Simulation summary

Niobium at the gallium position (Nb(Ga)) in gallium monophosphide was studied in r2SCAN with HSE06 band edges, where its ZPL position for electron capture by a center of charge +1 equals 1.71 eV, its lattice relaxation energy for electron capture by the +1 charge state equals 0.15 eV, its average phonon energy ⟨ħω⟩ for electron trapping at a defect of charge +1 equals 31 meV, its Huang–Rhys factor (lower bound) for electron capture in the +1 charge state equals 5.0, its classical barrier for nonradiative electron capture in the +1 charge state equals 3.92 eV and its PL band width W(300 K) for electron capture by the +1 state equals 0.22 eV.